{"compound": "YScInN3", "space_group": "Imm2", "system": "(100) surface plane, film thickness 8.4 Å", "method": "PBE+rVV10L", "work function Φ [eV]": 3.89}
{"compound": "cupric bromide", "space_group": "C2/m", "system": "isolated sheet, 4-layer", "method": "PBEsol+D3(BJ)", "work function Φ [eV]": 5.78}
{"compound": "Pb2SnSeTe2", "space_group": "P-3m1", "system": "(10-10) surface plane, film thickness 3.9 Å", "method": "r2SCAN+rVV10", "work function Φ [eV]": 4.09}
{"compound": "AuGa", "space_group": "Pnma", "system": "(001) surface plane, film thickness 12.9 Å", "method": "DFT-PBE", "work function Φ [eV]": 4.22}
{"compound": "TiTaSi2", "space_group": "R-3m", "system": "(11-20) surface, 3.6 Å film", "method": "DFT-PBE", "work function Φ [eV]": 4.40}
{"compound": "KSnAs", "space_group": "P63mc", "system": "(10-10) surface, 10.7 Å film", "method": "DFT-PBEsol", "work function Φ [eV]": 3.10}
{"compound": "TiNb", "space_group": "Cmmm", "system": "(100) surface, 8.2 Å film", "method": "revPBE+SOC", "work function Φ [eV]": 3.35}
{"compound": "WMo", "space_group": "Imma", "system": "(010) surface plane, film thickness 4.4 Å", "method": "DFT-PBEsol", "work function Φ [eV]": 4.57}